Crystal, Symmetry, Method, Result
Na2V(CO3)(PO4), No. 4, r²SCAN+U, mean electron mass 8.90 m_e
TaNbPt, No. 42, r²SCAN, volume 16.9 Å³/atom
KPuTiO6, No. 163, r²SCAN shifted to the HSE06 gap, onset of direct absorption at 1 per μm 3.23 eV; calculated onset above band gap 0.12 eV; onset of direct absorption at 10 per μm 3.43 eV; direct absorption at 589 nm 0.00 per μm; efficiency of an ideal solar cell 0.5 μm thick by direct absorption 2.7 %
La3MgGa2, No. 123, r²SCAN, quadrupole coupling size (Ga) 12.2 MHz; highest NQR line (Ga) 6.08 MHz